Computed values

At the DFT-r2SCAN level, Sc$_3$Zr$_3$MnAs$_2$ (P$\bar{6}$2m, hexagonal) shows an absorptive part of the interband relative permittivity at 3 eV of 12 and an absorptive part of the interband relative permittivity at 5 eV of 10.

At the DFT-r2SCAN level, ScPd$_8$Sb$_2$ (C2/m, monoclinic) shows a plasma frequency ω$_p$ of 3.18 eV, a root-mean-square Fermi velocity of 4.28 ×10⁵ m/s, a resistivity–mean free path product (ρλ) of 22.3 ×10⁻¹⁶ Ω m², a minimum plasma frequency of 2.66 eV, a highest plasma frequency ω$_p$ in any direction of 3.48 eV and a resistivity–mean free path product along the best axis of 18.6 ×10⁻¹⁶ Ω m².

At the DFT-r2SCAN level, Na$_2$ZrMo$_3$O$_{12}$ (C2/c, monoclinic) shows an energy offset between the first and second valence bands of 0.00 eV.

At the DFT-r2SCAN level, SrLaCuGe3 (Fmmm) shows a zz component of the Sr electric-field-gradient tensor in its principal axis system of 0.42 ×10²¹ V/m², a strontium electric field gradient (EFG) asymmetry parameter of 0.72, an abs(C$_Q$) for Sr of 3.08 MHz, a Sr NQR frequency ν$_{NQR}$ (highest line) of 0.491 MHz, a zz component of the La electric-field-gradient tensor in its principal axis system of -1.17 ×10²¹ V/m² and a lanthanum electric field gradient (EFG) asymmetry parameter of 0.87.

According to DFT-r2SCAN, Fe$_2$Ni$_5$Pd$_5$ (C2/m, monoclinic) has an average volume of iron atoms by Bader partitioning of 10.3 Å^3, an average volume of nickel atoms by Bader partitioning of 11.3 Å^3 and an average volume of palladium atoms by Bader partitioning of 15.2 Å^3.

At the DFT-r2SCAN level, Nd$_2$RhSi$_3$ (P6/mmm, hexagonal) shows a bulk modulus of 105 GPa.

At the DFT-r2SCAN level, the 119Sn Mössbauer resonance in AuSn$_5$As$_4$ (I4/mmm, tetragonal) shows an average isomer shift relative to CaSnO$_3$ or SnO$_2$ of 2.52 mm/s.

At the r²SCAN+U level, ZnNiMoO(PO$_4$)$_2$ (Pnma, orthorhombic) shows a Ni magnetic moment of 1.70 μB and a Mo magnetic moment of -1.03 μB.

According to DFT-r2SCAN, YMg6Hf (Cmmm) has an E$_{form}$ of 0.04 eV per atom.

At the DFT-r2SCAN level, EuMgAg$_5$ (I$\bar{4}$m2, tetragonal) shows an average volume of europium atoms by Bader partitioning of 20.1 Å^3, an average volume of magnesium atoms by Bader partitioning of 6.7 Å^3 and an average volume of silver atoms by Bader partitioning of 23.0 Å^3.

At the DFT-r2SCAN level, Zr$_2$Pd$_4$Cu$_3$ (C2/m, monoclinic) shows an average QTAIM charge of Zr of 1.72 e, an average QTAIM charge of Pd of -0.72 e and an average QTAIM charge of Cu of -0.19 e.

According to DFT-r2SCAN, NiAlS$_2$ (I2$_1$2$_1$2$_1$, orthorhombic) has a modulus of rigidity of 36.1 GPa, a Young modulus of 95.6 GPa, a transverse contraction ratio of 0.33, a crystallographic density D$_x$ of 3.50 g/cc, a bulk modulus −V(∂P/∂V) of 91.0 GPa and an elastic anisotropy (universal index) of 0.63.